Calculated properties

formula & space group & case & theory & result \\
\hline
orthorhombic tungsten diphosphide & - & strontium at the tungsten position (SrW), on 1 of 12 sublattice sites & GGA-PBEsol & ΔE_sub 3.20 eV \\
AuBiCaSe3(010) surface & P21/m & slab thickness = 4.0 Å & HLE17 & E_vac − E_CBM 4.81 eV \\
ZrIr2Si & Cmcm & - & GGA-PBEsol & volume per atom 15.3 Å^3/atom \\
KLa2O6Ta & C2/m & chlorine at the oxygen position (ClO) (site 1 of 4), on 1 of 24 sublattice sites & HSE & computed largest energy gap near the Fermi level 3.852 eV; computed energy of the lowest unoccupied state relative to the highest occupied state 1.268 eV; net magnetic moment of the simulation cell (spin only) 1 μB; maximum atom-resolved spin moment 0.050 μB \\